Q: What does r2SCAN give for La$_{3}$RuZn$_{2}$ (P4/mmm, no. 123) (-0.8% biaxial strain in the (001) plane)?
A: The unit cell dimension a is 3.605 Å, the unit cell dimension c is 11.56 Å, the density is 7.167 g/cm^3, the mean nearest-neighbour (NN) spacing is 3.137 Å, the d$_{min}$(Ru–first shell) is 3.084 Å and the longest Ru bond length in the first coordination shell is 3.084 Å.

Q: What does PBEsol give for MgZn3S2Se2 (R3m) (+0.5% uniaxial strain along [0001])?
A: The E(ε) − E(0) is 0.170 meV atom⁻¹ and the applied uniaxial stress (σ > 0 for tension) is 0.505 GPa.

Task: estimate the PET-OMAD-S (machine-learned potential) result for SrAu2Ga (R-3m).
Answer: shear modulus (VRH average) 20.21 GPa, Young's modulus (Voigt–Reuss–Hill average) 54.46 GPa, polycrystalline Poisson's ratio ν (Hill average) 0.347, longitudinal acoustic velocity (polycrystalline average) 2.950 km/s, transverse sound velocity v$_{t}$ of the polycrystalline aggregate 1.426 km/s and Debye temperature (elastic) 167.7 K

Task: estimate the PBEsol result for ordered Sn$_{0.5}$Ge$_{0.5}$O$_{2}$ (P2$_{1}$/c, no. 14).
Answer: highest Gamma-point phonon wavenumber of the calculated cell 699.1 1/cm and enthalpy of mixing ΔH$_{mix}$ from the Pa$\bar{3}$ end members SnO$_{2}$ and GeO$_{2}$ -2.555 meV atom⁻¹

Task: estimate the HSE06 result for Ba$_{2}$AuAs (Fm$\bar{3}$m, no. 225).
Answer: calculated smallest direct gap 1.246 eV

Q: What does r2SCAN give for InCoF$_{6}$ (R$\bar{3}$, no. 148) (remark: doubtful: the run may have ended in a false, metastable or unconverged electronic or spin state; without LO-TO splitting)?
A: The top zone-centre optical mode is 605 1/cm.

Task: estimate the r2SCAN result for HfV$_{2}$Ga$_{4}$ (I4/mmm, no. 139).
Answer: electronic density of states near the Fermi level (within about 0.2 eV) 0.337 states/eV per atom

Task: estimate the r2SCAN+D3(BJ) result for GeAsSe (Pnna) (+1.5% biaxial strain in the (001) plane).
Answer: calculated smallest direct gap 1.806 eV

Q: What does PBEsol give for Ca$_{2}$Ni (I4/mcm, no. 140)?
A: The resistivity–mean free path product in the basal plane is 23.52 10⁻¹⁶ Ω m², the c-axis resistivity–mean free path product is 16.00 10⁻¹⁶ Ω m², the polycrystalline Poisson's ratio ν (Hill average) is 0.290, the longitudinal acoustic velocity (polycrystalline average) is 4.488 km/s, the transverse sound velocity v$_{t}$ of the polycrystalline aggregate is 2.438 km/s and the Debye temperature (elastic) is 277.8 K.

Task: estimate the PBEsol result for Ra2AuInO4 (P4/mmm).
Answer: lowest zone-centre optic mode frequency (negative when imaginary) 57.10 1/cm

Q: What does r2SCAN give for Cl6CsIrNaRb (F-43m)?
A: The static dielectric constant ε$_{0}$ is 6.7.

Task: estimate the PBEsol result for C40 CrSi$_{2}$ (P6$_{2}$22, no. 180) (-2% biaxial strain in the (0001) plane).
Answer: lowest zone-centre optic mode frequency (negative when imaginary) 208.9 1/cm

Task: estimate the PBEsol result for CdZnSi$_{2}$As$_{4}$ (I$\bar{4}$, no. 82) (-1% biaxial strain in the (100) plane) (remark: without LO-TO splitting).
Answer: top zone-centre optical mode 394 1/cm

Q: What does modified Tersoff (force field) give for hexagonal diamond Si (P6$_{3}$/mmc, no. 194) (-1% uniaxial strain along [0001])?
A: The lowest zone-centre optic mode frequency (negative when imaginary) is 180.1 1/cm.

Q: What does HSE06 give for Cd$_{3}$PBrI$_{2}$ (Pm, no. 6) (+1.5% uniaxial strain along [010], other dimensions held)?
A: The calculated band gap is 2.15 eV.

Q: What does r2SCAN give for ordered InSb$_{0.5}$P$_{0.5}$ (P$\bar{4}$m2, no. 115)?
A: The volume per atom is 30.2 Å^3/atom.